{"compound": "the reaction HfF* → Hf* + F* on Hf/N-terminated HfN(100)", "method": "harmonic transition-state theory on optB88-vdW//rev-vdW-DF2", "remark": "the same calculation in rev-vdW-DF2 missed its lab check on barriers", "log10 of the forward rate constant in s⁻¹ at 200 °C": -0.7, "log10 of the forward rate constant in s⁻¹ at 300 °C": 1.5, "log10 of the forward rate constant in s⁻¹ at 400 °C": 3.0, "log10(k_rev/s⁻¹) at 300 °C, per site at unit coverages": 6.5}
{"compound": "h-BN", "space_group": "P6₃/mmc", "system": "complex formed by beryllium replacing boron and a nitrogen-site vacancy, at the measured lattice, charge -1, spin 1/2, about C2v symmetry, nucleus: N with 3 B at 1.44 to 1.45 Å, 3.35 Å from the atom with the most spin, mean of 4 alike", "method": "hybrid DFT (HSE06)", "a_iso(¹⁴N) [MHz]": 1.95, "¹⁴N dipolar HFCC A_dip (A∥ = A_iso + 2A_dip) [MHz]": 0.44, "¹⁴N nuclear quadrupole coupling constant [MHz]": -0.14, "electric field gradient asymmetry parameter": 0.05, "Voronoi spin population of the atom [electrons]": 0.011, "Ns↑ − Ns↓ in the atom's PAW sphere [electrons]": 0.001}
{"compound": "initially bare InP(110), after adsorbing 4.1 N per nm²", "system": "1.47 nm² cell", "method": "rev-vdW-DF2//r2SCAN+rVV10", "remark": "a rebuilt layer, which a real surface needn't reach; r2SCAN+rVV10 missed its lab check on level shifts", "vacuum potential energy step change from the unmodified surface, relative to the deep-slab potential [eV]": -0.18}
{"compound": "free-standing monolayer 1H-MoS₂ with one Re_Mo substitutional defect and one adsorbed Hf atom", "system": "where it lands, in a periodic sheet of 81 atoms", "method": "r2SCAN+rVV10", "E_HOMO vs. vacuum level on the side with the atom [eV]": -4.49, "LUMO energy relative to the vacuum level on the atom's side [eV]": -4.14}
{"compound": "cubic TaC", "space_group": "Fm3̄m", "system": "dissolved Bi, rich limits set by the pure elements or spontaneous vacancies, ignoring other compounds", "method": "PBEsol on r2SCAN geometries", "remark": "the same calculation in r2SCAN missed its lab check; may not be converged with the cell's size; this route is in doubt", "Ta-rich equilibrium activation enthalpy of diffusion via V_C, with its most stable site as the zero of energy [eV]": 6.48, "equilibrium activation energy for diffusion by the C vacancy mechanism, relative to its most stable site (C-rich limit) [eV]": 7.76}
{"compound": "WC", "space_group": "P-6m2", "system": "K migration by the vacancy mechanism, on W's site, paired with a vacancy of W", "method": "optB86b-vdW on r2SCAN geometries", "remark": "the same calculation in r2SCAN missed its lab check; may not be converged with the cell's size", "activation energy for diffusion with a frozen-in vacancy concentration [eV]": 1.97}
{"compound": "CH₃CHCH₂(a) → CH₃CHCH(a) + H(a) on the Ir(100) facet", "method": "harmonic transition-state theory on optB88-vdW//rev-vdW-DF2", "remark": "the same calculation in rev-vdW-DF2 missed its lab check on barriers", "log10 of the forward rate constant in s⁻¹ at 200 °C": 9.6, "log10 of the forward rate constant in s⁻¹ at 300 °C": 10.3, "log10 of the forward rate constant in s⁻¹ at 400 °C": 10.7, "log10(k_rev/s⁻¹) at 300 °C, per site at unit coverages": 7.5, "log10 of the reaction probability per gas-surface collision at 300 °C": 0.0}
{"compound": "amorphous oxide with a metal composition of In:Ga:Zn = 5:1:6", "system": "O atom (bonded to 3 In and 1 Zn; 2.94 Å from the defect) at interstitial H (charge -1; as H on metal; nearest metals Zn at 1.7 Å, In at 1.9 Å, Zn at 2.2 Å, Zn at 3.3 Å and Zn at 3.3 Å)", "method": "DFT (r2SCAN)", "remark": "such values missed their lab check; a learned potential made the glass; usually not the lowest form at this charge", "¹⁷O NMR quadrupolar coupling parameter C_Q [MHz]": -1.72, "quadrupolar asymmetry parameter ηQ": 0.58}
{"compound": "amorphous indium gallium oxide with an atomic In:Ga ratio of 1:2", "system": "In atom (bonded to 5 O at 2.06 to 2.34 Å), defect-free, quenched sample 5", "method": "r2SCAN with semicore states", "remark": "such values missed their lab check, which had only other elements; a learned potential made the glass", "C_Q (e²qQ/h) of ¹¹⁵In [MHz]": -162}
{"compound": "Mg at the (112̄4)[11̄00] symmetric tilt grain boundary in hcp Ru", "system": "substituting for Ru, 1.55 solute atoms per nm²", "method": "DFT (r2SCAN)", "nearest-neighbour Mg–Ru spacing (minimum) [Å]": 2.79, "q_Bader(Mg solute) [e]": 1.59, "Δδn (normal expansion, relative to clean GB) [Å]": 0.05}
{"compound": "Si-Ge bond breaking by NH₂O⁻(aq) in SiGe modeled as a SiH₂(GeH₃)-GeH₃ cluster", "system": "3 further explicit waters, etchant at 1 mol/L, associative path", "method": "ωB97M-V/C-PCM//B3LYP-D4", "remark": "this method missed its lab check; ωB97M-V's barriers for Ge and SiGe are far above those from measured etch rates", "maximum Gibbs energy rise from the reactants or any minimum to a later transition state at 25 °C [kJ mol⁻¹]": 33.1, "log10 of the Eyring rate constant per bond (s⁻¹) at 25 °C and 1 M etchant": 7.0}
{"compound": "Sc-decorated Σ9 (114)[11̄0] symmetric tilt grain boundary in bcc Mo", "system": "substituting for Mo, 1.19 solute atoms per nm²", "method": "LAK + Landauer transport", "remark": "the same calculation in r2SCAN missed its lab check on pure metals' clean boundaries; may not be converged", "segregation-induced change in GB specific resistance [fΩ m²]": 0.005, "area-normalized resistance [fΩ m²]": 0.963, "1 − T̄ (T̄ = mean electron transmission probability) [%]": 53.3, "G/A (Landauer) [×10¹⁵ S/m²]": 0.5533}
{"compound": "single Re adatom on a free-standing pristine 1T-ZrS₂ monolayer", "method": "RPBE on r2SCAN+rVV10 geometries", "remark": "not checked against measurements", "ΔE‡ for passage through the sheet from the most stable site [eV]": 1.61}
{"compound": "In₂O₃ (amorphous)", "system": "12 O atoms (those within 4 Å of the defect) at an O vacancy holding one H (charge +1; as H on metal; the missing O was bonded to 4 In; nearest metals In at 2.2 Å, In at 2.3 Å, In at 2.3 Å, In at 2.6 Å and In at 3.9 Å)", "method": "DFT (r2SCAN)", "remark": "not checked against measurements; a learned potential made the glass; without the cell's charged background, about 0.2 eV higher per unit of positive charge", "mean O 1s ΔBE (initial state, same atoms, defective minus defect-free) [eV]": 0.19}
{"compound": "bond cleavage in Ta(CH₃)₂(NH₂)Cl₂* yielding Ta(CH₃)₂(NH)Cl₂* + H* on ε-TaN(101̄1) terminated by N atoms", "method": "r2SCAN+rVV10//rev-vdW-DF2", "remark": "the same calculation in rev-vdW-DF2 missed its lab check; a bond is so stretched that an adsorbate may be little more than its pieces; the barrier may be far too high, as the path may not begin at the reactant's lowest pose", "activation energy (Ea) relative to the adsorbed reactant state [eV]": 1.50}
{"compound": "amorphous phase of As₂Se₃", "system": "reaction Se-Se + H2O → Se-OH + H-Se of one molecule with one Se-Se bond, at one 2.31 Å bond picked as typical, with the attacked Se bonded to 1 Se and 1 As, and the leaving Se to 1 Se and 1 As at an angle of 103° to the bond, at the transition state", "method": "r2SCAN+rVV10", "remark": "a learned potential made the glass; other bonds change too", "imaginary vibrational frequency with the remaining glass atoms frozen [cm-1]": 297, "d(Se_attacked–Se_leaving) [Å]": 3.99, "Se–O_mol distance at the attacked Se [Å]": 1.92, "d(O_molecule–H_transferred) [Å]": 1.40, "interatomic distance between the departing Se and the migrating H [Å]": 1.61}
{"compound": "the reaction SiH3I* → SiH3* + I* on Co/Si-terminated CoSi2(110)", "method": "r2SCAN+rVV10//rev-vdW-DF2", "remark": "not checked against measurements", "reaction energy with each species adsorbed separately [eV]": -0.52}
{"compound": "Pca2_1 Hf₀.₅Zr₀.₅O₂ (001) slab in vacuum (6 cation layers)", "system": "polar axis c, Hf and Zr in alternate planes, with 1 × (3 O replaced by 2 N) on each face per 26 Å² cell, faces named by its polarization as cut", "method": "r2SCAN+rVV10", "remark": "not checked against measurements; the film left that phase as it relaxed, and what it became depends on the search; the k-mesh can miss a band edge", "ionization potential of the negatively polarized surface [eV]": 5.41, "electron affinity (EA) on the face with positive polarisation charge [eV]": 4.01, "depth of the conduction band minimum below the vacuum level of the negative polar face [eV]": 2.56, "calculated band-gap energy (counting any surface states) [eV]": 2.86}
{"compound": "bilayer of GaSe-type Ga2SSe (S-Ga-Ga-Se from the bottom) on ZrS2 in AbC CbbC stacking", "system": "sites lettered from the bottom, anions in capitals, strained to a common lattice", "method": "HSE06-D3(BJ) on r2SCAN+rVV10 geometries", "remark": "not checked against measurements; sensitive to the layer spacing, which this method didn't relax", "energy relative to AbC AccA stacking [meV per unit cell]": 101.97}
{"compound": "polar Pca2₁ Hf₀.₅Zr₀.₅O₂ containing Sr on 3.12% of cation sites together with compensating O-site vacancies on 1.56% of O sites", "system": "(001) film at +1% biaxial strain, one quasi-random Zr16Hf15SrO63 cell", "method": "r2SCAN+rVV10", "average length of bonds to Sr [Å]": 2.450}
{"compound": "interstitial H near the interface of HfO2 on Ga-terminated GaAs(001)", "system": "4.4 Å into the amorphous HfO2 from interface 2, the lower cation-terminated (001) face of GaAs against HfO2, bonded to 1 O at charge +1, bonded to 2 Hf at charge -1, Fermi level at the VBM of GaAs, against H2 molecules", "method": "DFT (r2SCAN)", "remark": "one site in one model; not checked against measurements", "E^f (q = -1) [eV]": 1.18}
{"compound": "GaAs (F-43m) with Tl replacing 1.56% of the Ga atoms (3.4×10²⁰ cm⁻³)", "system": "periodic array of neutral dopants, at the undoped r2SCAN lattice, no spin-orbit coupling", "method": "DFT (r2SCAN)", "remark": "not checked against measurements", "dopant scattering strength for electrons 0.43 eV from the band edge at scattering vector 0.96 Å⁻¹, as rms matrix element times cell volume [eV Å³]": 12}
{"compound": "alpha-quartz SiO₂", "space_group": "P3₂21", "system": "complex formed by hafnium replacing silicon and tin replacing silicon, charge +1, spin 1/2, about C1 symmetry, nucleus: O with 1 Sn at 2.01 Å and 1 Hf at 2.28 Å, with the most spin", "method": "PBEsol on HSE06 geometries", "Fermi contact hyperfine coupling a_iso of ¹⁷O [MHz]": -21.3, "¹⁷O dipolar hyperfine coupling T (A∥ = a_iso + 2T) [MHz]": -107, "CQ(¹⁷O) [MHz]": -9.71, "Voronoi spin population of the atom [electrons]": 0.747}
{"compound": "amorphous oxide with a metal composition of In:Ga:Zn = 4:1:1", "system": "O atom (bonded to 4 In; 3.75 Å from the defect) at interstitial H (charge -1; as a hydroxyl; nearest metals In at 2.5 Å, In at 2.7 Å, In at 2.8 Å, In at 3.2 Å and In at 3.3 Å)", "method": "DFT (r2SCAN)", "remark": "not checked against measurements; a learned potential made the glass; metals trap two of the electrons, and in HSE06 such forms are almost never as stable as charge +1; includes a lasting rearrangement of the glass; without the cell's charged background, about 0.2 eV higher per unit of positive charge; with the core hole its sign may differ", "initial-state O 1s binding energy relative to the average for oxygen in the defect-free film [eV]": -0.33, "O 1s BE shift (initial state only, same atom, defective minus pristine) [eV]": -0.14}